First-principles data

PBEsol gives ordered Hf0.5Zr0.5Ge0.5Si0.5O4 (P2) (periodic 2/2 multilayer) a hole mass (harmonic mean over directions) of 1.498 m_e.

PBE predicts that Cu3Te2 (P4mm) has a volume of 20 Å³ per atom.

revPBE predicts that Pb4TeSSe2 (P4mm) (1 + 1 superlattice) has a hole mass (harmonic mean over directions) of 0.207 m_e.

PBEsol+D3 gives a two-dimensional structure of Ce2TeI2 a largest spin moment on one atom of 0.895 μB.

rev-vdW-DF2 predicts that WNbS2Se2 (Pm) (remark: doubtful: it includes the strain energy of another functional's geometry) has an energy of formation of -0.9 eV per atom.

PBE+D3(BJ) predicts that ordered W0.5Mo0.5Se2 (P-6m2) has a hole mass (harmonic mean over directions) of 0.880 m_e.

PBE+D3(BJ) gives Nb2S2TeSe (R3m) (1 + 1 superlattice) a density of states within about 0.4 eV of the Fermi level of 0.749 states/eV per atom.

LDA predicts that ZnAuCo2 (C2/m) has an energy of formation of 0.1 eV per atom.

SevenNet-0+D3(BJ) (machine-learned potential) predicts that ordered NaTa0.5Nb0.5O3 (Pmm2) (periodic 2/2 multilayer) has a volume of 13 Å³ per atom.

PET-OMat-S (machine-learned potential) predicts that NbSbTe8 (P422) (periodic 1/1 multilayer) has a volume of 34 Å³ per atom.

LDA predicts that a two-dimensional structure of InS has an electron affinity of 4.9 eV.

PET-OMAD-S (machine-learned potential) gives TiPtSiGe (Pm) (1 + 1 superlattice) a bulk modulus of 146 GPa.